DFT results

rev-vdW-DF2//r2SCAN+rVV10 predicts that the reaction Zr(hfac)3* + F* → ZrF(hfac)3(g) at the added Zr atom (originally bonded to 6 F) on β-ZrF4(100) with one added ZrF4 unit (1.54 nm² cell) (remark: not checked against measurements; crowded by its periodic images) has a desorption energy of the etch product of 1.78 eV.
rev-vdW-DF2 gives Al(N(CH₃)₂)2Br* → Al(N(CH₃)₂)2* + Br* on the Al-terminated γ-TiAl(110) surface a Al-Br distance in the transition state (breaking bond) of 3.17 Å, a magnitude of the transition state's imaginary frequency (rigid slab) of 43 cm-1, a net Bader charge on the adsorbate in the transition state of -1.45 e and a zero-point correction to the forward barrier of -0.03 eV.
HSE06 on r2SCAN geometries gives an In atom (bonded to 6 O at 2.10 to 2.49 Å) in non-crystalline In–Ga–Zn oxide with [In]:[Ga]:[Zn] = 2:1:1 (pristine, quenched model 2) (remark: such values missed their lab check, which had only other elements; a learned potential made the glass) a quadrupole coupling C_Q of ¹¹⁵In of 244 MHz.
ωB97X-D3(BJ) predicts that gaseous AuCl(N2)⁺ (doublet, cation of: chloro(dinitrogen)gold) has a Hirshfeld charge on the Au atom of 0.52 e, a Hirshfeld charge on the Cl atom of 0.25 e, a Hirshfeld charge on the dinitrogen ligand of 0.23 e, a Hirshfeld spin population on the Au atom of 0.20, a Hirshfeld spin population on the Cl atom of 0.79 and a Hirshfeld spin population on the dinitrogen ligand of 0.01.
HSE06 at r2SCAN's lattice gives Hᵢ–P_Si in sinoite (Si₂N₂O) (C1-symmetric defect with net charge 0) a bond length H-P (at the defect) of 1.416 Å.
r2SCAN gives O₂ as a molecular interstitial in a low-density model of amorphous InGaZnO₄ at 5.24 g/cm³ (site beside a cavity, triplet O₂ when q = 0, no metal–O bond at either end) (remark: a learned potential made the glass; not checked against measurements, and a related check on crystals missed; one site in one model) a transition level below conduction band (0/-2) of 0.21 eV, a transition level below conduction band (0/-1) of 0.22 eV and a transition level below conduction band (-1/-2) of 0.20 eV.
r2SCAN ΔSCF on HSE06 geometries gives an Al atom (bonded to 5 O at 1.78 to 1.95 Å; 5.3 Å into the amorphous Al2O3 from the interface) in a stack of Al₂O₃/In₀.₅Ga₀.₅As(110) interface (remark: atoms' shifts narrowly missed their lab check; one small model of the interface; the alloy is an ordered stand-in; the frozen core made Al's shifts 12% off in test molecules) a core-level Al 2p binding-energy shift (relative to the mean line inside the amorphous Al2O3) of 0.15 eV.
r2SCAN+rVV10 gives a pseudomorphic Rh overlayer on bare TiN(111)-Ti (2-ML overlayer) (remark: the slab's magnetism may be an artefact) a work function of 4.77 eV, a shortest distance from the first layer to substrate Ti of 2.63 Å, a Bader charge per atom of the first layer of -0.62 e, a magnitude of the top layer's Hirshfeld spin moment per atom of 1.34 μB and a top layer's d-band centre relative to the Fermi level of -1.52 eV.